First-principles data

We ran r2SCAN on orthorhombic Ca2Cu2Sn3 (Cmcm) and found that its weighted surface energy of the Wulff shape is 0.70 J m⁻², its area fraction of the dominant facet family in the Wulff shape is 41 %, its equilibrium crystal shape (ECS) flatness is 1.037, its crystal elongation from the Wulff construction is 1.04, its sphericity of the Wulff shape is 0.94 and its 5 nm particle formation energy is -0.286 eV/atom. We ran PBEsol on Mn2SiS4 (Pnma) and found that its weighted surface energy of the Wulff shape is 0.36 J m⁻², its area fraction of the dominant facet family in the Wulff shape is 42 %, its equilibrium crystal shape (ECS) flatness is 1.92, its crystal elongation from the Wulff construction is 1.12, its sphericity of the Wulff shape is 0.83 and its 5 nm particle formation energy is -0.502 eV/atom. When rhombohedral Pt7Ag4 (R-3m) is calculated with r2SCAN, the weighted surface energy of the Wulff shape is 1.426 J m⁻², the area fraction of the dominant facet family in the Wulff shape is 43 %, the equilibrium crystal shape (ECS) flatness is 1.08, the crystal elongation from the Wulff construction is 1, the sphericity of the Wulff shape is 0.91 and the 5 nm particle formation energy is 0.136 eV/atom. We ran r2SCAN+rVV10 on trigonal PtTe5 (P-3m1) (remark: with most of the surface rearranged) and found that its weighted surface energy of the Wulff shape is 0.314 J m⁻², its area fraction of the dominant facet family in the Wulff shape is 60 %, its equilibrium crystal shape (ECS) flatness is 1.93, its crystal elongation from the Wulff construction is 1 and its 5 nm particle formation energy is -0.073 eV/atom. When monoclinic Sc5Se8 (C2/m) is calculated with PBEsol, the weighted surface energy of the Wulff shape is 0.46 J m⁻², the area fraction of the dominant facet family in the Wulff shape is 25 %, the equilibrium crystal shape (ECS) flatness is 1.12, the crystal elongation from the Wulff construction is 1.06, the sphericity of the Wulff shape is 0.93 and the 5 nm particle formation energy is -1.506 eV/atom. When tetragonal Li3Ba2MgSb4 (P-4m2) is calculated with r2SCAN+rVV10, the weighted surface energy of the Wulff shape is 0.46 J m⁻², the area fraction of the dominant facet family in the Wulff shape is 84 %, the equilibrium crystal shape (ECS) flatness is 1.525, the crystal elongation from the Wulff construction is 1, the sphericity of the Wulff shape is 0.85 and the 5 nm particle formation energy is -0.786 eV/atom. When monoclinic CuVO3 (C2/c) is calculated with r2SCAN+U (remark: with most of the surface rearranged), the weighted surface energy of the Wulff shape is 0.38 J m⁻², the area fraction of the dominant facet family in the Wulff shape is 41 %, the equilibrium crystal shape (ECS) flatness is 1.306, the crystal elongation from the Wulff construction is 1.15 and the 5 nm particle formation energy is -1.733 eV/atom. We ran PBEsol on orthorhombic Hf3B4 (Immm) and found that its weighted surface energy of the Wulff shape is 2.81 J m⁻², its area fraction of the dominant facet family in the Wulff shape is 41.2 %, its equilibrium crystal shape (ECS) flatness is 1.32, its crystal elongation from the Wulff construction is 1.03, its sphericity of the Wulff shape is 0.92 and its 5 nm particle formation energy is -0.645 eV/atom. When tetragonal Cr3MnGa2 (P4/mmm) is calculated with r2SCAN, the weighted surface energy of the Wulff shape is 1.52 J m⁻², the equilibrium crystal shape (ECS) flatness is 1.08, the crystal elongation from the Wulff construction is 1, the sphericity of the Wulff shape is 0.94 and the 5 nm particle formation energy is 0.109 eV/atom. When rhombohedral Cs3Ag3Bi2 (R-3m) is calculated with r2SCAN (remark: with most of the surface rearranged), the weighted surface energy of the Wulff shape is 0.25 J m⁻², the area fraction of the dominant facet family in the Wulff shape is 40 %, the equilibrium crystal shape (ECS) flatness is 1.78, the crystal elongation from the Wulff construction is 1, the sphericity of the Wulff shape is 0.86 and the 5 nm particle formation energy is -0.262 eV/atom. When tetragonal Ag2BeSnTe4 (I-4) is calculated with r2SCAN+rVV10, the weighted surface energy of the Wulff shape is 0.46 J m⁻², the equilibrium crystal shape (ECS) flatness is 1, the crystal elongation from the Wulff construction is 1.01, the sphericity of the Wulff shape is 0.94 and the 5 nm particle formation energy is -0.104 eV/atom. When tetragonal Zr2AuSb3 (P-4m2) is calculated with r2SCAN+rVV10 (remark: with most of the surface rearranged), the weighted surface energy of the Wulff shape is 0.654 J m⁻², the area fraction of the dominant facet family in the Wulff shape is 38 %, the equilibrium crystal shape (ECS) flatness is 1.34, the crystal elongation from the Wulff construction is 1, the sphericity of the Wulff shape is 0.93 and the 5 nm particle formation energy is -0.267 eV/atom.